Relaxed structures from a DFT study of a regular Si-Si bond near the interface of SiO2 on Si0.5Ge0.5(001) strained to Si

They can include metastable forms and reference structures, such as a clean host or a free molecule. Learned potentials proposed many of the starting structures, and made any amorphous part.

A periodic cell (44 Ge, 6 H, 69 O and 89 Si atoms, charge -1, net moment 1 μB), relaxed in r2SCAN:
208
Lattice="10.8886 0 0 0 10.8886 0 0.5626 0.159 30.5215" pbc="T T T"
O 2.869 8.158 0.127
O 8.385 2.666 0.25
Si 4.401 4.144 0.646
Si 1.698 7.087 0.598
Si 3.938 9.317 0.636
Si 1.328 1.241 0.722
Si 7.29 1.544 0.774
Si 7.505 7.352 0.772
Si 9.139 9.103 0.754
Si 9.449 3.78 0.854
Si 2.801 5.393 1.874
Si 8.315 5.492 2
Ge 0.141 8.234 1.968
Ge 5.623 8.231 1.951
Si 2.816 10.873 2.01
Ge 5.726 2.799 2.059
Si 8.282 10.817 2.123
Ge 0.108 2.629 2.186
Ge 4.206 6.764 3.314
Ge 4.221 1.386 3.368
Si 1.54 4.079 3.4
Ge 9.715 6.791 3.434
Si 1.495 9.55 3.437
Si 7.03 4.159 3.48
Si 6.885 9.551 3.49
Ge 9.618 1.262 3.571
Si 2.879 8.175 4.745
Si 2.892 2.766 4.791
Ge 5.563 5.43 4.837
Si 8.309 8.194 4.792
Si 8.324 2.768 4.86
Ge 0.174 5.389 4.855
Ge 0.15 10.803 4.935
Ge 5.536 10.891 4.877
Ge 1.558 1.38 6.23
Si 4.197 4.08 6.24
Ge 1.577 6.811 6.218
Ge 6.986 6.823 6.228
Si 4.156 9.504 6.224
Ge 6.972 1.391 6.253
Si 9.667 4.061 6.266
Si 9.612 9.479 6.276
Si 2.873 5.413 7.641
Si 8.303 5.399 7.619
Ge 0.153 8.168 7.639
Ge 5.582 8.212 7.633
Si 2.843 10.844 7.627
Si 8.291 10.856 7.641
Ge 0.164 2.742 7.667
Ge 5.589 2.773 7.656
Ge 4.183 1.353 9.015
Ge 9.649 6.764 9.03
Si 1.518 9.522 9.047
Ge 9.634 1.345 9.064
Si 1.556 4.077 9.056
Si 6.993 4.09 9.059
Ge 4.204 6.804 9.059
Si 6.956 9.544 9.054
Si 2.893 2.743 10.445
Si 2.859 8.208 10.448
Si 8.305 8.169 10.391
Ge 5.557 10.883 10.443
Si 8.31 2.754 10.468
Ge 5.609 5.41 10.467
Ge 11.039 5.377 10.451
Ge 11.027 10.834 10.473
Ge 1.569 1.349 11.849
Ge 1.551 6.773 11.842
Si 9.601 9.474 11.818
Ge 6.924 1.396 11.872
Si 4.228 4.065 11.865
Si 9.667 4.062 11.88
Ge 7.015 6.809 11.864
Si 4.171 9.568 11.851
Si 2.917 5.403 13.248
Ge 10.967 8.113 13.205
Ge 5.592 8.245 13.192
Si 8.226 10.796 13.171
Ge 11.078 2.726 13.255
Si 8.345 5.408 13.281
Si 2.87 10.88 13.318
Ge 5.569 2.79 13.37
Ge 9.612 1.243 14.496
Si 1.6 4.07 14.649
Ge 4.273 6.847 14.618
Si 1.465 9.438 14.553
Si 7.027 4.144 14.74
Si 6.92 9.535 14.671
Ge 4.175 1.392 14.82
Ge 9.647 6.774 14.755
Si 10.938 10.712 15.855
Si 8.382 2.653 15.96
Si 2.81 8.164 15.964
Ge 11.137 5.382 16.086
Ge 5.822 5.706 16.114
Si 8.272 8.232 16.076
Si 3.03 2.993 16.214
Ge 5.624 10.885 16.176
O 1.085 0.872 16.577
Si 10.088 3.603 17.238
Si 7.326 1.16 17.417
Si 4.24 4.598 17.352
Si 1.841 6.574 17.388
Si 3.986 9.596 17.358
Si 9.444 9.747 17.363
Si 0.812 1.997 17.709
O 2.307 2.646 17.708
Ge 6.953 7.176 17.77
O 3.078 5.63 17.917
O 8.421 10.923 17.922
H 3.075 10.542 18.063
O 5.026 3.968 18.638
H 9.664 3.989 18.597
O 6.825 2.002 18.73
O 1.125 7.201 18.715
O 10.006 8.957 18.697
Si 5.352 8.547 18.886
O 11.234 1.205 19.047
Si 6.338 3.4 19.381
O 7.561 4.473 19.43
Si 10.652 7.663 19.439
O 9.611 6.408 19.474
Si 8.024 6.029 19.648
O 5.953 9.841 19.736
O 4.776 7.524 20.05
Si 10.942 1.235 20.628
O 5.871 3.108 20.889
O 11.063 8.13 20.937
O 9.352 1.178 20.995
O 0.688 2.602 21.181
O 7.76 6.332 21.243
Si 5.657 10.407 21.227
O 4.665 0.79 21.292
O 0.719 10.774 21.253
O 3.279 2.975 21.517
Si 4.737 2.346 21.74
Si 4.584 7.671 21.654
O 1.608 4.97 21.909
Si 10.949 9.433 21.886
O 7.055 10.898 21.85
O 3.058 7.273 22.012
Si 8.613 0.253 22.114
Si 1.802 3.35 22.07
O 4.951 9.202 22.063
O 9.368 9.709 22.137
O 5.541 6.678 22.489
Si 7.04 6.114 22.682
Si 2.348 6.074 22.832
O 7.013 4.553 23.141
O 5.23 2.529 23.276
O 0.798 9.158 23.289
O 8.762 0.963 23.551
O 1.545 2.83 23.576
O 3.491 5.244 23.624
O 1.356 6.688 23.943
O 7.737 6.964 23.875
Si 6.229 3.503 24.105
H 2 3.241 24.318
Si 0.684 8.061 24.466
O 10.04 7.746 24.782
Si 8.118 1.209 25.005
O 7.233 2.564 24.952
O 5.365 4.367 25.169
Si 3.943 5.121 25.161
Si 8.6 7.216 25.22
O 7.214 10.804 25.426
O 2.772 4.208 25.823
O 4.063 6.58 25.831
O 1.391 8.619 25.788
O 9.351 1.441 26.023
O 8.739 5.812 26.03
O 7.968 8.365 26.181
O 5.453 8.839 26.21
Si 6.899 9.56 26.43
H 2.845 10.604 26.37
O 0.79 2.684 26.668
Si 4.567 7.669 26.922
Si 2.164 9.44 26.948
Si 2.064 3.565 27.129
Si 10.185 2.234 27.152
O 9.387 3.612 27.491
Si 8.998 5.191 27.507
O 3.273 8.405 27.563
O 3.157 2.62 27.846
O 5.316 4.168 27.923
O 6.935 10.18 27.929
O 5.443 6.847 28.017
O 1.653 4.777 28.1
O 1.106 9.954 28.059
O 10.218 6.036 28.188
O 5.416 1.462 28.252
O 7.632 5.357 28.347
O 10.373 1.185 28.376
Si 4.606 2.832 28.531
Si 6.046 5.459 28.61
Si 6.182 0.239 29.01
Si 0.607 5.538 29.07
Si 11.038 10.765 29.087
O 9.926 9.75 29.691
O 1.424 6.733 29.784
O 5.113 10.221 29.821
H 7.76 7.282 29.863
O 7.268 0.926 29.978
O 4.458 3.134 30.113
O 10.921 4.474 30.126
H 2.46 2.302 30.243
O 5.763 5.394 30.208
O 0.978 0.338 30.386

A periodic cell (44 Ge, 6 H, 69 O and 89 Si atoms), relaxed in HSE06:
208
Lattice="10.8886 0 0 0 10.8886 0 0.5626 0.159 30.5215" pbc="T T T"
O 2.895 8.169 0.145
O 8.401 2.686 0.268
Si 4.432 4.161 0.63
Si 1.721 7.097 0.586
Si 3.96 9.328 0.646
Si 1.355 1.231 0.701
Si 7.314 1.552 0.765
Si 7.543 7.361 0.784
Si 9.18 9.115 0.766
Si 9.464 3.801 0.857
Si 2.841 5.418 1.862
Ge 5.66 8.246 1.95
Ge 5.757 2.814 2.047
Si 8.344 5.512 2.022
Ge 0.181 8.247 1.974
Si 2.838 10.884 2.017
Si 8.32 10.841 2.119
Ge 0.152 2.648 2.161
Ge 4.241 6.784 3.305
Ge 4.255 1.408 3.354
Si 1.581 4.106 3.382
Ge 9.755 6.813 3.434
Si 1.528 9.569 3.446
Si 7.053 4.175 3.48
Si 6.923 9.576 3.482
Ge 9.666 1.289 3.555
Si 2.927 8.202 4.745
Si 2.946 2.806 4.776
Ge 0.228 5.423 4.842
Ge 5.597 5.462 4.828
Si 8.357 8.226 4.788
Ge 5.581 0.042 4.862
Si 8.373 2.794 4.851
Ge 0.194 10.844 4.934
Ge 1.615 1.431 6.206
Ge 7.018 1.422 6.239
Si 4.246 4.118 6.241
Si 9.721 4.101 6.245
Ge 1.62 6.844 6.212
Ge 7.023 6.854 6.204
Si 4.21 9.546 6.209
Si 9.66 9.518 6.27
Ge 0.237 2.796 7.646
Si 2.929 5.466 7.641
Si 8.361 5.451 7.594
Ge 0.208 8.21 7.634
Ge 5.643 8.254 7.614
Si 2.909 10.909 7.605
Si 8.349 10.904 7.639
Ge 5.655 2.811 7.65
Ge 4.257 1.395 9.011
Ge 9.722 1.394 9.03
Si 7.069 4.137 9.04
Ge 9.695 6.811 9.015
Ge 4.261 6.871 9.044
Si 1.574 9.6 9.011
Si 7.016 9.577 9.041
Si 1.613 4.134 9.055
Si 2.956 2.785 10.431
Si 8.432 2.813 10.435
Ge 0.206 5.458 10.439
Ge 5.675 5.471 10.421
Si 8.372 8.222 10.399
Si 2.927 8.318 10.415
Ge 5.638 10.922 10.439
Ge 0.201 10.891 10.46
Ge 1.632 1.392 11.843
Ge 7.082 1.412 11.799
Si 4.3 4.131 11.811
Ge 1.562 6.941 11.781
Ge 7.059 6.856 11.84
Si 9.675 9.54 11.825
Si 9.77 4.118 11.885
Si 4.235 9.641 11.871
Si 2.955 5.565 13.084
Ge 5.728 2.811 13.207
Si 8.415 5.471 13.239
Ge 5.65 8.287 13.189
Si 8.349 10.863 13.212
Ge 0.308 2.784 13.281
Ge 11.043 8.249 13.273
Si 2.926 10.957 13.353
Si 1.754 4.247 14.54
Ge 9.758 1.301 14.571
Si 7.116 4.136 14.63
Ge 4.273 6.887 14.557
Ge 4.347 1.508 14.709
Ge 9.665 6.849 14.727
Si 1.551 9.542 14.7
Si 6.982 9.571 14.651
Si 3.637 3.53 15.79
Ge 5.508 5.329 15.928
Si 8.428 2.696 15.953
Ge 11.164 5.411 15.98
Si 2.86 8.12 16.038
Si 8.201 8.184 16.109
Ge 5.638 10.911 16.115
Si 11.082 10.874 16.061
O 1.192 1.08 16.827
Si 10.111 3.7 17.221
Si 7.284 1.208 17.363
Si 1.736 6.543 17.433
Si 4.017 9.642 17.356
Si 9.395 9.784 17.406
Ge 6.705 6.973 17.674
O 8.358 10.97 17.883
Si 0.804 2.164 17.984
Si 3.269 3.895 18.003
H 3.072 10.602 17.986
O 2.746 5.444 18.116
H 9.596 4.254 18.484
O 6.639 2.012 18.626
O 2.143 2.871 18.611
O 0.923 7.254 18.645
O 4.707 3.841 18.762
O 9.852 9.001 18.771
Si 5.281 8.503 18.904
O 10.957 1.275 19.122
Si 6.114 3.332 19.391
O 7.313 4.43 19.393
O 9.409 6.424 19.405
Si 10.472 7.657 19.439
Si 7.841 5.97 19.613
O 5.953 9.713 19.814
O 4.62 7.484 20.016
Si 10.774 1.169 20.712
O 5.761 2.97 20.909
O 10.913 8.04 20.945
O 9.194 1.084 21.083
O 7.656 6.247 21.218
O 0.581 10.678 21.216
O 4.599 0.666 21.333
O 0.559 2.475 21.347
Si 5.586 10.28 21.296
O 3.181 2.824 21.613
Si 4.459 7.571 21.631
Si 4.652 2.215 21.8
Si 10.851 9.345 21.896
O 1.521 4.833 21.985
O 2.943 7.144 21.979
O 6.953 10.748 21.993
O 4.82 9.086 22.083
Si 8.51 0.142 22.214
Si 1.713 3.218 22.181
O 9.286 9.615 22.222
O 5.444 6.581 22.431
Si 6.943 6.037 22.661
Si 2.26 5.974 22.856
O 6.924 4.479 23.12
O 5.188 2.423 23.315
O 0.772 9.077 23.259
O 8.715 0.88 23.623
O 3.436 5.192 23.641
O 1.497 2.733 23.701
O 7.627 6.885 23.864
O 1.288 6.617 23.966
Si 6.173 3.434 24.113
H 1.959 3.175 24.418
Si 0.609 8 24.447
O 9.948 7.714 24.688
O 7.204 2.541 24.97
Si 8.083 1.189 25.062
O 5.311 4.303 25.17
Si 3.91 5.086 25.167
Si 8.529 7.178 25.177
O 7.17 10.803 25.5
O 4.07 6.549 25.814
O 1.266 8.558 25.795
O 2.737 4.202 25.854
O 8.729 5.796 26.013
O 9.323 1.448 26.063
O 7.912 8.329 26.146
O 5.411 8.834 26.244
H 2.78 10.53 26.267
Si 6.866 9.53 26.455
O 0.782 2.675 26.727
Si 4.527 7.645 26.915
Si 2.099 9.395 26.898
Si 10.167 2.237 27.181
Si 2.062 3.552 27.166
O 9.378 3.621 27.512
Si 9.002 5.202 27.493
O 3.206 8.361 27.52
O 3.179 2.621 27.862
O 5.357 4.156 27.929
O 5.398 6.833 28.023
O 1.092 9.963 28.032
O 6.928 10.13 27.966
O 1.67 4.762 28.147
O 10.238 6.039 28.16
O 5.443 1.462 28.267
O 7.641 5.409 28.335
O 10.353 1.185 28.404
Si 4.632 2.832 28.533
Si 6.056 5.468 28.598
Si 6.2 0.234 29.018
Si 0.612 5.557 29.064
Si 11.046 10.765 29.078
O 9.952 9.744 29.707
O 1.433 6.748 29.787
H 7.82 7.276 29.876
O 5.123 10.25 29.851
O 7.294 0.918 29.984
O 4.475 3.151 30.114
O 10.907 4.527 30.139
H 2.523 2.274 30.232
O 5.795 5.404 30.201
O 1.006 0.331 30.37

A periodic cell (88 Ge, 12 H, 138 O and 178 Si atoms, charge +2), relaxed in HSE06:
416
Lattice="10.8886 10.8886 0 -10.8886 10.8886 0 0.5626 0.159 30.5215" pbc="T T T"
O 2.866 8.155 0.143
O -8.024 8.156 0.153
O -2.516 2.664 0.272
O -2.516 13.555 0.276
Si 1.698 7.079 0.591
Si -6.953 9.314 0.637
Si 3.949 9.308 0.616
Si 4.401 15.038 0.63
Si -6.473 15.05 0.627
Si 1.7 17.963 0.597
Si -9.566 12.104 0.702
Si 1.323 12.103 0.709
Si -1.742 19.991 0.746
Si -3.384 7.333 0.779
Si -1.747 9.099 0.752
Si -3.599 12.419 0.776
Si 7.287 12.417 0.766
Si -3.376 18.223 0.774
Si -1.449 3.776 0.857
Si -1.442 14.665 0.852
Si 2.818 5.402 1.874
Ge -5.267 8.216 1.948
Ge 5.625 8.213 1.94
Si 2.815 16.287 1.88
Si -2.582 5.484 2.022
Ge 0.135 8.221 1.968
Si -8.087 10.859 2.018
Si 2.82 10.858 2.001
Ge -5.175 13.673 2.048
Ge 5.71 13.666 2.042
Si -2.575 16.373 2.016
Ge 0.134 19.107 1.967
Si -2.595 10.814 2.13
Si 8.287 10.812 2.122
Ge 0.114 2.617 2.169
Ge 0.122 13.514 2.169
Ge -6.682 6.762 3.319
Ge 4.21 6.766 3.315
Si 1.543 4.071 3.379
Ge -1.174 6.785 3.436
Si -9.404 9.532 3.435
Si 1.497 9.54 3.425
Ge -6.679 12.271 3.36
Ge 4.212 12.266 3.358
Si 1.542 14.962 3.387
Ge -1.175 17.674 3.437
Si -3.885 4.138 3.472
Si -4.005 9.543 3.479
Si 6.881 9.541 3.474
Si -3.873 15.033 3.474
Ge 9.624 12.15 3.561
Ge -1.252 12.156 3.563
Ge 0.179 5.38 4.839
Si -8.021 8.161 4.755
Si -2.585 8.185 4.797
Si 2.876 8.17 4.752
Si -8.008 13.646 4.792
Si 2.88 13.639 4.79
Ge -5.329 16.318 4.831
Ge 0.177 16.27 4.844
Ge 5.548 16.306 4.834
Si -2.591 19.072 4.796
Si -2.581 2.751 4.856
Ge 0.16 10.804 4.926
Ge -5.356 10.889 4.861
Ge 5.532 10.885 4.859
Si -2.566 13.648 4.859
Ge 0.139 21.681 4.927
Si -1.231 4.061 6.239
Ge -3.919 6.805 6.215
Ge 1.569 6.798 6.209
Si -6.735 9.505 6.207
Si 4.156 9.51 6.218
Ge -9.346 12.252 6.219
Ge -3.923 12.266 6.241
Ge 1.556 12.26 6.239
Ge 6.954 12.261 6.247
Si -6.698 14.972 6.227
Si 4.177 14.957 6.234
Ge -3.914 17.7 6.23
Ge 1.564 17.678 6.221
Si -1.273 9.486 6.26
Si -1.221 14.955 6.256
Si -1.29 20.365 6.271
Ge 0.142 2.729 7.646
Si -2.592 5.392 7.61
Si 2.873 5.416 7.642
Ge -5.322 8.196 7.618
Ge 0.147 8.162 7.624
Ge 5.573 8.209 7.634
Si -8.052 10.836 7.62
Si 2.851 10.843 7.644
Si -2.59 10.858 7.64
Ge 5.561 13.635 7.648
Ge -5.306 13.655 7.637
Si -2.58 16.291 7.628
Ge 0.129 19.035 7.631
Si 8.277 10.847 7.651
Ge 0.16 13.632 7.67
Si 2.857 16.283 7.655
Si 1.534 4.07 9.024
Ge -1.255 6.772 9.007
Si -3.934 9.524 9.024
Si 1.51 9.512 9.037
Ge -6.708 12.237 8.989
Ge 4.184 12.23 9.048
Si -3.904 14.967 9.044
Si 6.961 14.965 9.028
Ge 4.196 17.676 9.045
Si 1.501 20.39 9.02
Ge 4.197 6.811 9.06
Si 6.942 9.532 9.07
Ge -1.25 12.237 9.062
Ge 9.617 12.234 9.054
Si 1.536 14.96 9.088
Ge -1.248 17.652 9.055
Ge 0.133 5.386 10.413
Si -2.598 8.16 10.391
Si 8.287 8.161 10.427
Ge -5.329 10.875 10.405
Si -8.013 13.622 10.407
Si 8.258 13.624 10.448
Si 2.826 19.058 10.427
Ge 0.118 21.705 10.44
Si 2.847 8.205 10.46
Ge 0.142 10.835 10.464
Ge 5.555 10.865 10.494
Si -2.584 13.641 10.467
Si 2.883 13.618 10.475
Ge -5.277 16.305 10.451
Ge 0.127 16.276 10.498
Ge 5.596 16.288 10.456
Si -1.294 4.096 11.801
Si 4.207 4.063 11.814
Ge 1.508 6.778 11.825
Si -6.71 9.521 11.772
Si -1.297 9.482 11.798
Si 9.597 9.489 11.832
Ge -9.338 12.222 11.794
Ge -3.959 12.253 11.836
Ge -3.899 6.799 11.851
Si 4.155 9.542 11.899
Ge 1.559 12.215 11.868
Ge 6.918 12.283 11.916
Si -1.261 14.948 11.915
Si 4.226 14.955 11.875
Ge -3.896 17.68 11.89
Ge 1.531 17.677 11.892
Ge 0.099 2.718 13.118
Si 2.897 5.404 13.197
Ge 0.065 8.133 13.204
Ge -5.33 8.223 13.179
Si -8.026 10.821 13.206
Si -2.667 10.789 13.173
Si 8.239 10.795 13.221
Si -2.569 5.41 13.273
Ge 5.569 8.193 13.253
Ge 0.164 13.591 13.259
Ge -5.312 13.677 13.285
Si -2.591 16.295 13.339
Si 2.905 16.28 13.27
Ge 0.055 19.041 13.267
Si 2.858 10.869 13.36
Ge 5.558 13.68 13.409
Si 1.468 4.091 14.495
Ge -1.288 12.115 14.51
Ge 9.632 12.187 14.52
Si 1.443 9.433 14.592
Si -3.983 9.506 14.641
Ge -6.608 12.135 14.644
Si 1.58 14.927 14.646
Ge 4.255 17.725 14.624
Si 1.508 20.375 14.589
Ge -1.292 6.811 14.722
Ge 4.197 6.785 14.654
Si 6.914 9.521 14.691
Si -3.932 14.968 14.761
Si 7.035 15.045 14.766
Ge -1.257 17.66 14.787
Ge 4.162 12.278 14.853
Si 2.544 2.415 15.712
Si 0.028 10.715 15.898
Si 11.058 10.879 15.878
Ge 0.235 5.439 16.023
Si 2.806 8.162 16.005
Si -2.528 13.523 15.96
Si 8.418 13.57 16.017
Si 2.798 19.034 15.987
Ge -5.078 5.72 16.132
Si -2.654 8.238 16.099
Si 8.242 8.213 16.112
Ge 0.235 16.238 16.079
Ge 5.543 5.449 16.179
Ge -5.276 10.822 16.178
Ge 5.637 10.885 16.194
Si 2.99 13.869 16.237
O 1.313 1.324 16.47
O 1.058 11.775 16.597
Si -0.838 14.488 17.25
Si -0.791 3.75 17.297
O 2.662 2.996 17.403
Si 1.758 6.616 17.407
Si -6.929 9.58 17.378
Si 3.98 9.619 17.378
Si -1.497 9.77 17.392
Si 9.486 9.794 17.386
Si -3.616 12.059 17.394
Si 7.335 12.065 17.444
Si 4.222 15.477 17.352
Si 1.81 17.431 17.39
Si 3.879 4.38 17.656
Si 0.779 12.888 17.743
O 2.266 13.548 17.726
Si 0.986 2.341 17.805
Ge 6.82 7.079 17.761
Ge -3.976 7.193 17.8
O -2.535 10.941 17.911
O 8.48 10.975 17.917
O 3.067 16.517 17.902
H -7.857 10.568 18.002
H 3.046 10.579 18.023
O 2.833 5.535 18.059
O 5.021 14.838 18.614
H -1.295 14.909 18.586
H -1.167 4.116 18.67
O 1.011 7.28 18.672
O -0.991 8.989 18.738
O -4.196 12.909 18.657
O 6.829 12.903 18.741
O 1.077 18.043 18.702
O -0.822 19.881 18.677
O -6.074 14.748 18.845
Si 5.302 8.541 18.911
Si -5.572 8.566 18.938
O 0.716 1.38 19.048
O 0.303 12.098 19.066
O -3.34 4.482 19.404
Si -4.63 14.244 19.443
Si 6.322 14.298 19.392
O -3.457 15.36 19.382
O -1.367 17.346 19.421
Si -0.263 18.545 19.434
O -1.326 6.435 19.491
Si -0.317 7.712 19.475
Si -2.903 6.035 19.681
O 5.97 9.825 19.698
Si -2.93 16.896 19.651
O -5.001 9.871 19.764
O -6.131 7.527 20.073
O 4.734 7.543 20.083
Si 0.216 1.269 20.631
Si 0.034 12.132 20.658
O 0.142 8.165 20.949
O 9.5 12.101 20.903
O 5.844 14.023 20.887
O 0.164 19.015 20.914
O -1.553 12.073 21.023
O -4.953 13.899 20.962
O 0.787 2.629 21.237
Si 5.725 10.431 21.19
O -10.068 10.752 21.156
O 0.676 13.502 21.179
O -3.135 17.151 21.244
O -3.16 6.313 21.262
Si -5.252 10.395 21.285
O 0.709 10.788 21.271
O 4.709 11.678 21.258
O -6.252 11.657 21.389
O 3.263 13.827 21.527
O -7.545 13.9 21.559
Si -6.319 7.653 21.686
Si 4.62 7.709 21.701
O 7.152 10.965 21.689
Si 4.73 13.226 21.741
Si -6.125 13.207 21.834
Si 0.116 20.335 21.846
O 1.675 5.013 21.928
Si 0.054 9.457 21.924
O -3.837 10.877 21.855
O 1.607 15.844 21.922
Si 8.692 11.212 22.03
O 3.045 18.144 22.017
Si 1.881 3.404 22.137
O 3.097 7.34 22.087
O -5.94 9.176 22.099
O 5.067 9.228 22.064
O 9.44 9.783 22.079
Si -2.29 11.154 22.15
Si 1.793 14.226 22.085
O -1.52 9.734 22.187
O -5.36 6.656 22.501
O 5.576 6.695 22.497
Si -3.865 6.099 22.714
Si -3.83 16.987 22.709
Si 2.335 16.953 22.848
Si 2.383 6.123 22.878
O -3.889 4.54 23.157
O -3.888 15.438 23.184
O 0.841 20.062 23.245
O 0.807 9.166 23.307
O 5.235 13.393 23.266
O -5.644 13.407 23.357
O 8.77 11.918 23.469
O 1.611 2.877 23.627
O -2.172 11.884 23.572
O 1.526 13.697 23.58
O 3.475 16.132 23.64
O 3.517 5.278 23.657
O -3.162 6.956 23.888
O 1.335 17.59 23.933
O -3.095 17.847 23.858
O 1.364 6.708 23.969
Si 6.218 14.367 24.112
Si -4.652 14.399 24.175
H 1.959 14.106 24.333
H 2.015 3.304 24.389
Si 0.705 18.984 24.445
Si 0.678 8.074 24.489
O -0.856 7.748 24.768
O -0.831 18.711 24.771
O 7.231 13.43 24.94
Si -2.783 12.104 25.043
Si 8.149 12.1 24.951
O -3.651 13.47 25.023
Si 3.95 5.145 25.199
Si -2.288 7.22 25.226
O 5.34 15.213 25.171
O -5.525 15.271 25.215
Si 3.932 15.99 25.173
Si -2.247 18.124 25.212
O 7.279 10.784 25.371
O -3.686 10.81 25.45
O 1.436 19.553 25.743
O 2.766 4.238 25.843
O 1.366 8.628 25.817
O 2.751 15.088 25.826
O 4.078 17.44 25.845
O 4.073 6.603 25.854
O -2.143 5.818 26.033
O -1.538 12.316 26.044
O 9.392 12.341 25.951
O -2.084 16.72 26.015
O -2.916 8.373 26.18
O 7.975 8.358 26.173
O -5.432 8.82 26.217
O 5.473 8.854 26.207
Si -3.995 9.555 26.437
Si 6.924 9.57 26.4
H -8.01 10.625 26.419
H 2.815 10.631 26.358
O 0.809 2.678 26.67
O 0.788 13.555 26.68
Si -6.317 7.651 26.927
Si 4.581 7.699 26.932
Si -8.704 9.444 26.944
Si 2.159 9.462 26.952
Si -0.693 2.224 27.115
Si 2.072 3.562 27.139
Si 2.059 14.439 27.132
Si -0.706 13.12 27.163
O -1.494 3.597 27.465
Si -1.884 5.176 27.496
O -1.494 14.506 27.489
Si -1.871 16.088 27.492
O -7.615 8.388 27.556
O 3.289 8.446 27.559
O -7.71 13.513 27.838
O 3.159 13.503 27.843
O -3.973 10.17 27.941
O 6.948 10.216 27.89
O 5.326 15.048 27.932
O -5.553 15.067 27.934
O -5.442 6.836 28.028
O 5.441 6.865 28.033
O 1.101 20.813 28.048
O 1.655 4.747 28.135
O 1.115 9.965 28.081
O 1.65 15.641 28.115
O -0.664 6.015 28.186
O -0.66 16.924 28.198
O -3.246 5.344 28.343
O 10.36 12.044 28.328
O -5.458 12.366 28.285
O 5.411 12.356 28.284
O -3.248 16.276 28.31
O -0.521 12.076 28.395
Si -6.271 13.736 28.532
Si 4.599 13.725 28.534
Si 6.059 16.339 28.605
Si -4.826 16.366 28.599
Si -4.709 11.125 29.018
Si 6.192 11.124 28.995
Si 0.604 5.527 29.073
Si 0.138 10.761 29.091
Si 11.033 10.751 29.054
Si 0.611 16.415 29.07
O -0.97 9.737 29.697
O 9.928 9.743 29.693
O 1.428 6.717 29.792
O -5.781 10.232 29.842
O 5.142 10.196 29.812
O 1.44 17.597 29.795
H -3.114 7.245 29.873
H -3.104 18.138 29.868
O -3.615 11.786 29.998
O 7.275 11.791 29.982
O 0.017 4.491 30.15
O 4.417 14.048 30.111
O -6.451 14.057 30.109
O 0.025 15.371 30.14
H 2.475 13.131 30.217
O -5.088 16.286 30.205
O 5.785 16.272 30.209
H 2.508 2.27 30.254
O -9.922 11.229 30.355
O 0.939 11.206 30.419
